Computed values

## uncovered, distorted (100) face of TaN in its cubic phase, surface Ta atom (bonded to H and 5 N; 0.6 Å below the adsorbate-free surface's top heavy atom) beside intact adsorbed SiH(NMe2)3, coverage 0.65 per nm²
r2SCAN+rVV10 results
remark: the thin slab distorts; the surface is metastable, as it has a lower form
bond length d(Ta-H): 2.05 angstrom
distance from Ta to its nearest bonded N neighbour: 2.19 angstrom
length of the longest tantalum–nitrogen bond: 2.35 angstrom